First-principles data

The Al(Ge)–Bi(Ge) complex in alpha-Ge (at the measured lattice, charge 0, atom: Bi with 1 Al at 2.68 Å and 3 Ge at 2.68 Å, part of the defect) was studied in HSE06 ΔSCF on r2SCAN geometries (remark: such values missed their lab check, which had only other elements; one k-point can split like atoms by about 0.3 eV; the frozen core may make Bi's shifts too large), where its Bi 4f core-level shift with respect to Bi_Ge in the +1 charge state equals -0.45 eV.

Within r2SCAN ΔSCF, Bi(Y) in cubic Y2O3 (charge -2, on the Y site with 6 O at 2.25 to 2.33 Å, atom: Bi with 4 O at 2.25 to 2.71 Å, part of the defect) (remark: such values missed their lab check, which had only other elements; the frozen core may make Bi's shifts too large) is found to have a Bi 4f core-level shift with respect to Bi_Y in the 0 charge state of -2.02 eV, a Bi 4f initial-state CLS vs. Bi_Y (q = 0) of -1.75 eV and a final-state component of the Bi 4f CLS (vs. Bi_Y with q = 0) of -0.27 eV.